{"compound": "orthorhombic Ge3 Pd2", "space_group": "Pnma", "system": "(001) surface, film 12.6 angstroms in thickness", "method": "HSE06", "remark": "doubtful: it includes the strain energy of another functional's geometry", "E_surf [J/m^2]": 1.12}
{"compound": "orthorhombic Pd3 Ta1", "space_group": "Pmmn", "system": "(100) surface, film 4.5 angstroms in thickness", "method": "PET-OMAD-S (machine-learned potential)", "E_surf [J/m^2]": 1.87}
{"compound": "tetragonal Al5 Co4 Pd1", "space_group": "P4/mmm", "system": "(110) surface, film 4.0 angstroms in thickness", "method": "HSE06", "remark": "doubtful: it includes the strain energy of another functional's geometry", "E_surf [J/m^2]": 2.36}
{"compound": "tetragonal Au1 Cu2 Zn1", "space_group": "I4/mmm", "system": "(100) surface, film 5.6 angstroms in thickness", "method": "HSE06", "remark": "doubtful: it includes the strain energy of another functional's geometry", "E_surf [J/m^2]": 1.22}
{"compound": "tetragonal As2 Co1 La1", "space_group": "P4/nmm", "system": "(101) surface, film 10.9 angstroms in thickness", "method": "r2SCAN", "remark": "doubtful", "E_surf [J/m^2]": 0.83}
{"compound": "orthorhombic Cr1 Mo1", "space_group": "Cmmm", "system": "(010) surface, film 6.4 angstroms in thickness", "method": "LDA", "remark": "doubtful: it includes the strain energy of another functional's geometry", "E_surf [J/m^2]": 3.27}
{"compound": "orthorhombic Ir3 Mg1 Y3 Zn2", "space_group": "Amm2", "system": "(010) surface, film 6.1 angstroms in thickness", "method": "HSE12s", "remark": "doubtful: it includes the strain energy of another functional's geometry", "E_surf [J/m^2]": 1.46}
{"compound": "In5As2Sb3", "space_group": "Cm", "system": "(010) surface, 6.7 Å film", "method": "HSE12", "remark": "doubtful: it includes the strain energy of another functional's geometry", "E_surf [J/m^2]": 0.50}